Simulation summary

rhombohedral lanthanum aluminium oxide in R-3c, vacancy-hydrogen pair (V_O–H_i)
functional: PBE0
E_bind (isolated defects minus complex) for V_O^{••} + H_i^{•} → (V_O–H_i)^{•••}: -0.13 eV

alpha-quartz SiO2 in P3221, Al on Si's site next to C on O's site
functional: r2SCAN
remark: Al_Si–C_O(+3) may not be converged
E_bind (isolated defects minus complex) for Al_Si^{•} + C_O^{••} → (Al_Si–C_O)^{•••}: 4.64 eV

monoclinic ZrO2 in P21/c, Ca on Zr's site next to N on O's site
functional: HSE06
remark: the host may rearrange around Ca_Zr–N_O(0)
E_bind (isolated defects minus complex) for Ca_Zr′′ + N_O^{••} → (Ca_Zr–N_O)^{×}: 1.26 eV

theta-aluminum(III) oxide, oxygen divacancy (VO–VO)
functional: HSE06
remark: v_O–v_O(+4) is lower with its parts further apart; v_O–v_O(+4) may not be converged
E_bind (isolated defects minus complex) for Fermi level at the valence band maximum: -1.34 eV

C in Fd-3m, As on C's site next to Ge on C's site
functional: HSE06
remark: As_C–Ge_C(-1) is lower with its parts further apart
E_bind (isolated defects minus complex) for Fermi level at the conduction band minimum: -1.65 eV

diamond cubic elemental silicon, gallium-tin pair (GaSi–SnSi)
functional: HSE06
E_bind (isolated defects minus complex) for Fermi level at the valence band maximum: 0.17 eV